{"compound": "tetragonal SnAuCo2", "space_group": "P4/mmm, No. 123", "system": "under biaxial strain of -1% in the (100) plane", "method": "LDA (VWN)", "computed band gap [eV]": 0.00}